Computed values

crystal, case, functional, remark, result
missing O atom near the interface of amorphous HfO2 with amorphous In2O3, "site in the amorphous HfO2 film, 5.4 Å off interface 1, CN = 2 (Hf)", HISS, one site in one model; a nearby site is lower; a lower state of another sort isn't counted; not converged with the cell's size; a lower structure may be missing; the same calculation in HSE06 missed its lab check, effective correlation energy U (charge +1) -0.61 eV
Ga on As's site near the interface of pseudomorphic In0.5Ga0.5As on InP(001), "3.8 Å into the In0.5Ga0.5As from interface 1, at a site bonded to 2 Ga + 2 In", HSE, one site in one model; this method missed its lab check, effective correlation energy U (charge +1) 0.23 eV; effective correlation energy U (charge 0) 0.48 eV; effective correlation energy U (charge -1) 0.31 eV
substitutional Si on the C site near the interface of nitrided SiO2 on 4H-SiC(11-20), "4-fold Si-coordinated site in 4H-SiC, 3.8 Å away from interface 2", HSE, one site in one model; this method missed its lab check, effective correlation energy U (charge +1) 0.49 eV
interstitial Si near the interface of HfO2/SiO2 on Si(001), "2.6 Å into the amorphous SiO2 from interface 1, the upper (001) face of Si against SiO2, bonded to 2 O at charge +2, bonded to 1 O + 2 Si at charge -2", r²SCAN, one site in one model; includes a wider rearrangement of the stack; the defect moves or rebonds away from this site; not converged with the cell's size; the same calculation in HSE06 missed its lab check, effective correlation energy U (charge -1) 0.04 eV
near-interfacial O_i defect in an a-SiO2/a-InGaZnO4 stack, "within amorphous InGaZnO4 at 4.7 Å from interface 1, bonding changes from 1 In + 1 O + 1 Zn at charge +2 to 1 Ga + 1 In + 1 Zn at charge -2", HISS, one site in one model; not converged with the cell's size; its depth differs with its charge; the same calculation in HSE06 missed its lab check, effective correlation energy U (charge +1) -0.05 eV; effective correlation energy U (charge 0) 1.58 eV
a Si vacancy near the interface of SiO2 on relaxed Si0.25Ge0.75(001), "0.2 Å into the amorphous SiO2 from interface 1, at a site bonded to 2 O + 2 Si", TASK, one site in one model; the defect moves or rebonds away from this site; includes a wider rearrangement of the stack; not converged with the cell's size; the same calculation in HSE06 missed its lab check, effective correlation energy U (charge -1) -0.55 eV
near-interfacial O_i defect in an a-Al2O3/a-InGa3Zn2O8 stack, "host a-InGa3Zn2O8, depth from interface 1: 0.2 Å, bonded neighbors: 1 O at q = +2, 2 Ga and 2 Zn at q = -2", TASK, one site in one model; includes a wider rearrangement of the stack; the defect moves or rebonds away from this site; the same calculation in HSE06 missed its lab check, effective correlation energy U (charge +1) 0.70 eV
an O vacancy near the interface of Al2O3 on Si(001), "6.7 Å into the amorphous Al2O3 from interface 2, the lower (001) face of Si against Al2O3, at a site bonded to 3 Al", TASK, one site in one model; a lower structure may be missing; the same calculation in HSE06 missed its lab check, effective correlation energy U (charge +1) 0.31 eV